Simulation summary

BiK2Rb (#225) | r2SCAN+rVV10 | electron effective mass: 0.12 m_e
orthorhombic Mo$_{2}$Fe$_{3}$B$_{2}$ (No. 65) | r2SCAN | absorption of a small sphere in water (400 to 700 nm): 11 μm²/μm³ | absorption of a small sphere in water (700 to 1350 nm): 4.5 μm²/μm³